## C22H18N4O2 (space group P-1)
r²SCAN+rVV10 shifted to the HSE06 gap results
principal refractive index at 589 nm (18° from b): 1.70
n at 589 nm along the indicatrix axis 44° from the crystallographic c axis: 2.00
n at 589 nm along the indicatrix axis 48° from the crystallographic c axis: 2.23

## PrCrO4Cl (space group C2/m)
r²SCAN shifted to the HSE06 gap results
b-axis refractive index at 589 nm: 2.01
n at 589 nm along the indicatrix axis 5° from the crystallographic c axis: 2.16
589 nm index of refraction with vibration direction approximately normal to (100): 2.20

## Gd3CuSiS7 (space group P63)
r²SCAN shifted to the HSE06 gap results
real part of the refractive index at 589 nm with the electric field perpendicular to c: 2.78
index of refraction for c-polarized light (589 nm): 2.68

## BaBiAlS4 (space group P21/m)
r²SCAN+rVV10 shifted to the HSE06 gap results
b-axis refractive index at 589 nm: 2.68
index of refraction for 589 nm light polarized perpendicular to the bc-plane: 2.76
index of refraction for c-polarized light (589 nm): 2.80

## AgBiSnS3 (space group P21/m)
r²SCAN shifted to the HSE06 gap + spin-orbit coupling results
principal refractive index at 589 nm (39° from a): 3.62
b-axis refractive index at 589 nm: 4.51
n at 589 nm along the indicatrix axis 30° from the crystallographic c axis: 4.49

## Li3RhO4 (space group C2/m)
r²SCAN shifted to the HSE06 gap results
principal refractive index at 589 nm (28° from a): 2.71
b-axis refractive index at 589 nm: 2.79
n at 589 nm along the indicatrix axis 41° from the crystallographic c axis: 4.03

## Cs4SeS (space group P4/mmm)
r²SCAN+rVV10 shifted to the HSE06 gap results
real part of the refractive index at 589 nm with the electric field perpendicular to c: 1.97
index of refraction for c-polarized light (589 nm): 1.98

## Cs2NaAs7 (space group P21/c)
r²SCAN+rVV10 shifted to the HSE06 gap results
principal refractive index at 589 nm (17° from a): 3.00
n at 589 nm along the indicatrix axis 18° from the crystallographic c axis: 3.05
b-axis refractive index at 589 nm: 3.06

## ferroelectric lithium tantalate (space group R3c)
r²SCAN shifted to the HSE06 gap results
real part of the refractive index at 589 nm with the electric field perpendicular to c: 2.14
index of refraction for c-polarized light (589 nm): 2.11
observed: refractive index = 2.18 (single crystal, at 630 nm, in the basal plane), refractive index = 2.18 (point group 3m, along c, 303 K)

## Li4GaCr3O8 (space group P2/m)
r²SCAN+U shifted to the HSE06 gap results
refractive index along c* at a wavelength of 589 nm: 1.91
b-axis refractive index at 589 nm: 2.04
refractive index n along [100] at λ = 589 nm: 2.04

## CaLaCoFeO6 (space group Pc)
r²SCAN+U shifted to the HSE06 gap results
principal refractive index at 589 nm (22° from a): 2.63
b-axis refractive index at 589 nm: 2.69
n at 589 nm along the indicatrix axis 57° from the crystallographic c axis: 2.71

## AgSbO(SeO3)2 (space group Cmcm)
r²SCAN+rVV10 shifted to the HSE06 gap results
refractive index n along [100] at λ = 589 nm: 1.93
b-axis refractive index at 589 nm: 2.10
index of refraction for c-polarized light (589 nm): 2.09

## wurtzite-derived cadmium germanium nitride
r²SCAN shifted to the HSE06 gap results
refractive index n along [100] at λ = 589 nm: 2.49
b-axis refractive index at 589 nm: 2.51
index of refraction for c-polarized light (589 nm): 2.51

## U3O7S (space group Pm)
r²SCAN+U shifted to the HSE06 gap results
b-axis refractive index at 589 nm: 2.48
589 nm index of refraction with vibration direction approximately normal to (100): 2.59
n at 589 nm along the indicatrix axis 9° from the crystallographic c axis: 3.40

## C12H18O5 (space group P-1)
r²SCAN+rVV10 shifted to the HSE06 gap results
n at 589 nm along the indicatrix axis 45° from the crystallographic c axis: 1.57
n at 589 nm along the indicatrix axis 46° from the crystallographic c axis: 1.66
principal refractive index at 589 nm (7° from a): 1.73

## C11H18N4S3 (space group P21)
r²SCAN+rVV10 shifted to the HSE06 gap results
principal refractive index at 589 nm (48° from a): 1.75
b-axis refractive index at 589 nm: 1.84
n at 589 nm along the indicatrix axis 37° from the crystallographic c axis: 2.06